Calculated properties

Compound	Case	Theory	Remark	¹¹⁵In NMR quadrupolar coupling parameter C_Q [MHz]
amorphous InGaZnO4 (cooled at 270 K/ps)	In atom (bonded to 5 O; to 6 O without the defect; 2.66 Å from the defect) at an O vacancy holding one H (charge -1; as H on metal; the missing O was bonded to 2 In, 1 Ga and 1 Zn; nearest metals In at 1.9 Å, Ga at 1.9 Å, Zn at 2.0 Å, In at 2.7 Å and Ga at 3.6 Å)	LAK on r2SCAN geometries	such values missed their lab check, which had only other elements; a learned potential made the glass; it may ionize in a larger cell; metals trap two of the electrons, and in HSE06 such forms are almost never as stable as charge +1	-141